First-principles data

Task: estimate the HSE06 result for tetragonal Zr2NbC2N (I4/mmm).
Answer: density of states N(E) averaged over approximately EF ± 0.2 eV 0.243 states/eV per atom

Q: What does BEEF-vdW give for orthorhombic PtRh3 (Pmm2)?
A: The density of states N(E) averaged over approximately EF ± 0.2 eV is 2.080 states/eV per atom and the average Fermi velocity is 2.753 10⁵ m/s.

Q: What does vdW-DF-cx give for orthorhombic Ca2CuO3 (Immm) (+2% biaxial strain in the (100) plane)?
A: The density of states N(E) averaged over approximately EF ± 0.2 eV is 0.125 states/eV per atom, the energy difference ΔE with respect to the unstrained lattice is 10.97 meV per atom and the average in-plane stress (σxx + σyy)/2 (tensile > 0) is 6.837 GPa.

Q: What does WC give for cubic Pd7Te (Fm-3m)?
A: The density of states N(E) averaged over approximately EF ± 0.2 eV is 1.300 states/eV per atom.

Task: estimate the r²SCAN+SOC result for tetragonal Pd3PtGeSi3 (P4mm).
Answer: density of states N(E) averaged over approximately EF ± 0.2 eV 0.329 states/eV per atom

Q: What does vdW-DF3-opt2 give for tetragonal Nb3Sc2Zn (P4/mmm) (on the lattice of Zr3Sc2Zn)?
A: The density of states N(E) averaged over approximately EF ± 0.2 eV is 1.156 states/eV per atom.

Q: What does HSE06 give for orthorhombic Nb3Mo3RuCu (Pmm2)?
A: The density of states N(E) averaged over approximately EF ± 0.2 eV is 0.585 states/eV per atom.

Task: estimate the mBEEF result for trigonal Ga3PSb2 (P3m1) (remark: doubtful: the cell may not be fully relaxed).
Answer: density of states N(E) averaged over approximately EF ± 0.2 eV 0.027 states/eV per atom

Task: estimate the HSE06 result for Co2Fe (C2/c).
Answer: density of states N(E) averaged over approximately EF ± 0.2 eV 0.308 states/eV per atom, degree of spin polarisation around EF -28.27 % and maximum atom-resolved spin moment 3.268 μB

Task: estimate the SCAN result for hexagonal YPdAs (P-6m2).
Answer: density of states N(E) averaged over approximately EF ± 0.2 eV 0.353 states/eV per atom and average Fermi velocity 5.005 10⁵ m/s

Q: What does PBEsol+SOC give for cubic IrPdSi (F-43m)?
A: The density of states N(E) averaged over approximately EF ± 0.2 eV is 0.371 states/eV per atom.

Task: estimate the LDA result for Ta2Au (Fmmm).
Answer: density of states N(E) averaged over approximately EF ± 0.2 eV 0.617 states/eV per atom and average Fermi velocity 5.112 10⁵ m/s

Task: estimate the MS-B86bl result for orthorhombic MoTaW4 (Cmmm).
Answer: density of states N(E) averaged over approximately EF ± 0.2 eV 0.387 states/eV per atom

Task: estimate the r²SCAN result for orthorhombic Zr2HfC3 (Immm).
Answer: density of states N(E) averaged over approximately EF ± 0.2 eV 0.128 states/eV per atom, free-carrier plasma energy averaged over all directions 3.335 eV and mean ρ0 × λ over crystal directions 30.87 10⁻¹⁶ Ω m²

Task: estimate the LDA result for tetragonal Ti2NiAu (P4mm).
Answer: density of states N(E) averaged over approximately EF ± 0.2 eV 0.771 states/eV per atom and average Fermi velocity 2.867 10⁵ m/s

Task: estimate the HSE06 result for tetragonal ordered AuGa0.25Al0.75 (P4/mmm).
Answer: density of states N(E) averaged over approximately EF ± 0.2 eV 0.267 states/eV per atom

Task: estimate the r²SCAN result for orthorhombic PtPd2 (Cmcm) (on the lattice of PtNi2).
Answer: density of states N(E) averaged over approximately EF ± 0.2 eV 1.376 states/eV per atom

Task: estimate the LDA result for CaCuPtSi2 (I-4m2).
Answer: density of states N(E) averaged over approximately EF ± 0.2 eV 0.452 states/eV per atom

Q: What does r²SCAN give for tetragonal ordered Hf0.5Ti0.5Rh3 (P4/mmm)?
A: The density of states N(E) averaged over approximately EF ± 0.2 eV is 0.848 states/eV per atom.

Q: What does PBEsol give for hexagonal MgHf4InC2 (P-6m2)?
A: The density of states N(E) averaged over approximately EF ± 0.2 eV is 0.500 states/eV per atom, the Hill shear modulus is 56.83 GPa, the Young's modulus (Voigt–Reuss–Hill average) is 147.0 GPa, the elastic stiffness constant C11 is 260.2 GPa, the elastic stiffness constant C12 is 74.53 GPa and the elastic stiffness constant C13 is 47.90 GPa.

Q: What does OFR2 give for cubic Rh3Ru (Pm-3m)?
A: The density of states N(E) averaged over approximately EF ± 0.2 eV is 1.188 states/eV per atom and the average Fermi velocity is 5.216 10⁵ m/s.

Q: What does r²SCAN give for hexagonal Mo3Rh (P6_3/mmc) (on the lattice of Ru3Rh)?
A: The density of states N(E) averaged over approximately EF ± 0.2 eV is 1.126 states/eV per atom.

Q: What does r²SCAN+rVV10 give for CaCuC2 (Amm2)?
A: The density of states N(E) averaged over approximately EF ± 0.2 eV is 0.288 states/eV per atom and the average Fermi velocity is 4.717 10⁵ m/s.

Task: estimate the HISS result for rhombohedral GeIn2S2Te2 (R3m) (on the lattice of SnIn2S2Te2).
Answer: density of states N(E) averaged over approximately EF ± 0.2 eV 0.200 states/eV per atom